Simulation summary

Calculations on the (11-20) surface of potassium calcium bromide (space group R-3) (slab thickness = 7.6 Å) with PET-OMat-S+D3(BJ) (machine-learned potential) yield a surface energy σ of 0.27 J/m².
With PBEsol+DMFT, we obtain for Pt on the Nb site in niobium(II) oxide (space group Pm-3m) (1 out of 12) a largest screened d-shell local moment in the paramagnetic phase of 0.231 μ_B and a largest unscreened (instantaneous) d-shell local moment of 1.611 μ_B.
Calculations on a (11-20) surface slab of Pt$_{2}$NiAg (roughly 8 Å in thickness, outermost Ag sites occupied by Cu) with PBEsol yield an average distance from each atom to its closest neighbor of 2.527 angstrom, a distance between the outermost atomic planes of 6.565 angstrom and a nearest-neighbour separation between a substitutional atom and the host film of 2.578 angstrom.
With r²SCAN, we obtain for the (010) surface of Na2AgCl3 (space group Immm) (11.1 Å film) an EA of 2.38 eV.
Calculations on the (0 1 0) surface of Ca$_{2}$AlBiO$_{6}$ (space group P2$_{1}$/c) (slab thickness = 5.6 Å) with LDA yield an EA of 4.36 eV.
With PET-OMat-S (machine-learned potential), we obtain for the (10-10) surface of SrPtZn (space group P-62m) (12.5 Å film) a surface energy σ of 0.66 J/m².
Calculations on Hf$_{6}$In$_{5}$Sb (space group Cmmm) with mBEEF (remark: doubtful: it includes the strain energy of another functional's geometry) yield a ΔH$_{f}$ of -0.27 eV atom⁻¹.
With r2SCAN+D3(BJ)-ATM, we obtain for Mg$_{3}$Zn$_{8}$Sn (space group P3m1) a density of states within about 0.4 eV of the Fermi energy of 0.267 states/eV per atom.
Calculations on Ba substituting for Sr in SrAu4Sn (space group F-43m) (1 in 4) with r²SCAN yield an a of 8.060 angstrom, an average nearest-neighbor distance at the 16-coordinate dopant site of 3.435 angstrom and a lattice volume change on a per-atom basis of 1.400 %.
With PBEsol, we obtain for La$_{3}$Bi$_{7}$ (space group Cmmm) a density of states within about 0.2 eV of the Fermi energy of 0.532 states/eV per atom.
Calculations on the (10-10) surface of Au$_{3}$Cu (space group P6$_{3}$/mmc) (slab thickness = 9.7 Å) with r²SCAN (remark: doubtful) yield a density of states within about 0.2 eV of the Fermi energy of 0.292 states/eV per atom.
Calculations on a neutral Al-on-B antisite in GaAlBN3 (space group Cc) (36-atom cell, from the pure elements) with SevenNet-l3i5 (machine-learned potential) yield a formation enthalpy of -0.82 eV.
Calculations on Ag$_{2}$In$_{2}$Se$_{3}$S (space group Pc) with MACE-MPA-0 (machine-learned potential) yield a transverse acoustic velocity v$_{T}$ in polycrystalline form of 1.541 km/s and a θ$_{D}$ from elastic constants of 169.7 K.
Calculations on the (1 1 0) surface of WRu$_{3}$CoSi$_{5}$ (space group P4mm) (slab thickness = 4.1 Å) with PET-OMat-S (machine-learned potential) yield a surface energy σ of 1.39 J/m².
Calculations on the (0 1 0) surface of Tl$_{5}$BiTe$_{4}$ (space group C2/m) (slab thickness = 9.0 Å) with r2SCAN+SOC (remark: doubtful: it includes the strain energy of another functional's geometry) yield a surface energy σ of 0.22 J/m².
Calculations on Hf$_{3}$P (space group Cmcm) with WC yield a density of states within about 0.2 eV of the Fermi energy of 0.640 states/eV per atom.
With HSE06, we obtain for the (10-10) surface of potassium hexafluorouranate(IV) (space group P-62m) (slab thickness = 5.7 Å) a largest on-site spin moment of 1.689 μ_B.
Calculations on Cr on the W site in alpha-tungsten monocarbide (1 out of 18) with HSE06 yield a density of states within about 0.4 eV of the Fermi energy of 0.107 states/eV per atom.
Calculations on the (0 0 1) surface of NaAsS$_{2}$ (space group C2/c) (slab thickness = 8.2 Å) with r²SCAN yield an EA of 3.86 eV.
With PBEsol, we obtain for TaWRu$_{6}$ (space group P4/mmm) a density of states within about 0.4 eV of the Fermi energy of 1.007 states/eV per atom.
With GAM, we obtain for Au4Cu2ZrPbTe8 (space group Amm2) a density of states within about 0.4 eV of the Fermi energy of 0.560 states/eV per atom.
With PET-OMAD-S (machine-learned potential), we obtain for AgNbS$_{3}$ (space group Cmcm) a θ$_{D}$ from elastic constants of 288.2 K.
Calculations on the (100) surface of NbNi2Si2 (space group I4/mmm) (5.4 Å film) with PBEsol yield a calculated bandgap energy of 0.00 eV.
Calculations on Nb$_{5}$In (space group P4/mmm) with PET-OMAD-S (machine-learned potential) yield a ΔH$_{f}$ of 0.01 eV atom⁻¹.